Computed values

With HSE06, we obtain for TiBiH in P4/nmm a computed band gap of 0.00 eV.

Calculations on TlGdMo2O8 in P-3m1 with HSE06 yield a computed band gap of 4.99 eV.

With HSE06, we obtain for Rb2SrNiF6 in Fm-3m a computed band gap of 6.52 eV.

With HSE06, we obtain for SrAg2Br4 in C2/m a computed band gap of 3.47 eV.

With r2SCAN, we obtain for Sc6PdCu5 in Cmmm a computed band gap of 0.00 eV.

Calculations on Nb15MoO41 in C2 with HSE06 yield a computed band gap of 0.00 eV.

With HSE06, we obtain for tetragonal Pt2Si a computed band gap of 0.00 eV.

With HSE06, we obtain for 2H-TaSe2 in P63/mmc a computed band gap of 0.47 eV. Experimentally, it has a band gap of 0 eV (2H, a metal, no gap).

With HSE06, we obtain for Cs2VI5Cl in Cm a computed band gap of 0.18 eV.

Calculations on Au2HfTe3 in C2/m with HSE06 yield a computed band gap of 0.81 eV.

With HSE06, we obtain for C24H16FeN10Se2 in P-1 a computed band gap of 2.46 eV.

With r2SCAN+rVV10, we obtain for C10H14N4O2 in Cc a computed band gap of 3.71 eV.

Calculations on Ba3YTe4 in P2/c with HSE06 yield a computed band gap of 0.00 eV.

With HSE06, we obtain for 3R-AgNiO2 in R-3m a computed band gap of 0.00 eV.

With r2SCAN+U, we obtain for Li4Fe3Nb2V3O16 in P1 a computed band gap of 0.76 eV.

Calculations on Ca2PdRuO6 in C2/m with r2SCAN yield a computed band gap of 0.00 eV.

Calculations on RbNaFeBr4 in P2_1 with HSE06 yield a computed band gap of 3.60 eV.

With HSE06, we obtain for Ba(OH)2·H2O in Pmc2_1 a computed band gap of 6.16 eV.

Calculations on KNaTlSb in F-43m with HSE06 yield a computed band gap of 0.34 eV.

Calculations on FrTbTe2 in R-3m with HSE06 (remark: 4f levels left out) yield a computed band gap of 1.86 eV.

With r2SCAN, we obtain for KMoO2F3 in Imma a computed band gap of 3.92 eV.

With r2SCAN, we obtain for Ca4PtBi in C2/c a computed band gap of 0.00 eV.

Calculations on FrGaSe2 in C2/c with HSE06 yield a computed band gap of 3.39 eV.

Calculations on SrSn2Se4 in Pnma with HSE06 yield a computed band gap of 1.41 eV.

Calculations on SrAuZn in Pnma with r2SCAN yield a computed band gap of 0.00 eV.

Calculations on Ba3In2Ge4 in C2/m with HSE06 yield a computed band gap of 0.00 eV.

Calculations on VPO4 in Pnma with r2SCAN+U yield a computed band gap of 1.42 eV.

Calculations on Sr2CaPd4In3 in P-4m2 with r2SCAN yield a computed band gap of 0.00 eV.

Calculations on Mn6O5F7 in C2 with HSE06 yield a computed band gap of 0.43 eV.

Calculations on BaAm(PO4)2 in C2/c with HSE06 yield a computed band gap of 2.06 eV.

With HSE06, we obtain for Rb4ScNp3S8 in R-3m a computed band gap of 1.22 eV.

With r2SCAN, we obtain for Ca3MgSi2O8 in C2/c a computed band gap of 5.77 eV.